First-principles data

CrFe$_{2}$V (space group F$\bar{4}$3m), niobium atom occupying a chromium lattice site, sublattice concentration 1/8
functional: r2SCAN
remark: doubtful
density of states within about 0.4 eV of the Fermi level: 0.885 states/eV per atom
spin polarisation near the Fermi level: 43.04 %
net spin moment of the cell: 26.9 μB
largest spin moment on one atom: 2.234 μB

CaIr$_{2}$Zn$_{4}$ (space group I4/mmm), (101) facet, slab thickness = 4.1 Å
functional: r2SCAN
mean distance to the nearest neighbour: 2.553 Å
distance between the film's outermost nuclei: 2.726 Å
shortest distance between two atoms: 2.507 Å

C$_{3}$Sc$_{4}$ (space group I$\bar{4}$3d), tantalum atom occupying a scandium lattice site, sublattice concentration 1/16
functional: HSE06
remark: doubtful: it includes the strain energy of another functional's geometry
substitution energy: 1.4 eV

Hg$_{2}$Mg$_{3}$SeTe$_{4}$ (space group Cm)
functional: HSE06
lattice constant a: 7.849 Å
lattice constant b: 4.554 Å
lattice constant c: 18.61 Å
density: 5.361 g/cm³
mean distance to the nearest neighbour: 2.760 Å
mean distance from Se to its 4 nearest neighbours: 2.689 Å

Bi$_{2}$SbTe (space group R$\bar{3}$m), (11$\bar{2}$0) facet, slab thickness = 11.5 Å
functional: HSE06
remark: doubtful
work function: 4.3 eV

GaRu$_{2}$V$_{2}$ (space group Cmcm), (110) facet, slab thickness = 5.9 Å
functional: OFR2
work function: 3.9 eV

Ba$_{6}$Pd$_{2}$Zn (space group P$\bar{3}$1m), (11$\bar{2}$0) facet, slab thickness = 3.9 Å
functional: HISS
work function: 2.3 eV

BaCa2Mg2In2 (space group R-3m)
functional: r2SCAN
lattice constant a: 5.138 Å
lattice constant c: 30.45 Å
density: 3.547 g/cm³
mean distance to the nearest neighbour: 3.192 Å
shortest distance between two atoms: 2.968 Å